Pd5TlGe [P4/mmm, tetragonal] by derived from our DFT code (r2SCAN) and from the RPA on formation and cohesion (on r2SCAN's orbitals) → disagreement between the RPA's formation energy and the functional's 0.02 eV per atom
ScNi4P2 [P4_2/mnm, tetragonal] by derived from VASP (r2SCAN) and from the RPA on formation and cohesion (on r2SCAN's orbitals) → disagreement between the RPA's formation energy and the functional's 0.09 eV per atom
Co3AlO6 [R3, rhombohedral] by derived from VASP (r2SCAN) and from the RPA on formation and cohesion (on r2SCAN's orbitals) → disagreement between the RPA's formation energy and the functional's 0.08 eV per atom
IrIn2 [Fm-3m, cubic] by derived from our DFT code (r2SCAN) and from the RPA on formation and cohesion (on r2SCAN's orbitals) → disagreement between the RPA's formation energy and the functional's 0.06 eV per atom